Calculated properties

- bare (110) face of RuAl, surface Ru atom (bonded to H, 6 Al and 4 Ru; level with the adsorbate-free surface's top heavy atom; one of 2 alike) beside reacted HF (split into F (on Al and Ru) and H (on Ru)), coverage 1.00 per nm²: RPBE ΔSCF on r²SCAN+rVV10 geometries (remark: its lab check passed, but had no case like this; other products may be lower) ruthenium 3d5/2 core-electron binding energy shift (ΔCEBE) from the same level in the substrate -0.05 eV